First-principles data

Crystal; Space group; Theory; Remark; Energy of mixing ΔE_mix (reference states: SrTiO3 and SrSnO3, both in space group Pm-3m) [meV per atom]
cubic Sr2TiSnO6; #225; r2SCAN meta-GGA; doubtful: the cell and its end members may not have kept one structure; -1.238